BaSrCaMg [Pm], 2 + 2 superlattice by MACE-MPA-0 (machine-learned potential) -> compression modulus 15 GPa